Task: estimate the one-shot HSE06 on r2SCAN+rVV10 orbitals and geometries result for a free-standing (-111) film of 8 cation layers cut from monoclinic (P21/c) HfO2 (with 4 × (O replaced by 2 F) on each face per 44 Å² cell) (remark: not checked against measurements).
Answer: ΔIP vs. bare film (bulk VBM reference, mean of both surfaces) 2.39 eV

Task: estimate the HSE06 on r2SCAN+rVV10 geometries result for a freestanding ZrO₂ membrane with (010) faces and 6 cation layers, derived from the polar oIII polymorph (Pca2_1) (polar axis [001], NH₃-covered surfaces (1 NH₃/27 Å² each)) (remark: not checked against measurements; the bare film is only metastable; sensitive to the arrangement of H).
Answer: ΔIP vs. bare film (bulk VBM reference, mean of both surfaces) -2.03 eV

Q: What does one-shot HSE06 on r2SCAN+rVV10 orbitals and geometries give for a free-standing (010) film of 6 cation layers cut from polar orthorhombic (Pca21) Hf0.5Zr0.5O2 (polar axis c, Hf and Zr in alternate planes, with 4 H2O taken up on each face per 27 Å² cell) (remark: not checked against measurements; the bare film is only metastable; some molecules are loosely bound and turn easily; sensitive to the arrangement of H)?
A: The ΔIP vs. bare film (bulk VBM reference, mean of both surfaces) is 0.09 eV.